BaO₈Sc₂Si₂ in R-3, #148 by HSE06 hybrid DFT → computed least direct gap 4.65 eV
HfW24O50 in P1 by r²SCAN+U → computed least direct gap 0.89 eV, computed band gap with spin-orbit coupling 0.85 eV